crystal, symmetry, method, remark, result
SnZnO₂, Pmmn, PBEsol+D3, -, average electron effective mass 0.16 m_e
YMg₄La₃, P4/mmm, rMS-RPBEl, doubtful: it includes the strain energy of another functional's geometry, formation energy from the elements -0.10 eV/atom